We ran transition-state theory on HSE06-D3(BJ)//r2SCAN+rVV10 on the reaction O-H* + O-POCl2* → (O)2POCl* + HCl (later ligand exchange; following O-H* + POCl3 → O-POCl2* + HCl; the grafted P is bonded to one O of the surface) on a-SiO₂ with 4.1 OH/nm² (surface supercell of 1.45 nm²) (remark: r2SCAN+rVV10 missed its lab check on barriers; one patch of a glass that a learned potential made) and found that its log10 of the rate constant in s⁻¹ at 100 °C is -14.3, its log10 of the rate constant in s⁻¹ at 200 °C is -8.8, its log10 of the rate constant in s⁻¹ at 300 °C is -5.3 and its log10 of the rate constant in s⁻¹ at 400 °C is -2.8.